{"compound": "Sc₂MnRu₅B₂", "space_group": "P4/mbm", "method": "r²SCAN", "formation energy [eV per atom]": -0.52}
{"compound": "Rb₂KPaS₄", "space_group": "P2/m", "method": "r²SCAN+rVV10", "formation energy [eV per atom]": -1.70}